First-principles data

## organosilicate glass (SiCOH) with CH2 as a quarter of its bridges (modelled as Si32C16O48H32), reaction Si-O + NH3 → Si-NH2 + H-O of one molecule with one Si-O bond, at one 1.62 Å bond picked for a low transition state, with the attacked Si bonded to 4 O, and the leaving O to 2 Si at an angle of 162° to the bond
PBE0-D3(BJ) on r2SCAN+rVV10 geometries results
remark: the glass is a bond-switching model
theoretical gap of the cell at Γ (before the molecule comes): 7.01 eV
theoretical gap of the cell at Γ (with the molecule beside it, before it reacts): 6.97 eV
theoretical gap of the cell at Γ (at the transition state): 6.76 eV
theoretical gap of the cell at Γ (in the product): 6.64 eV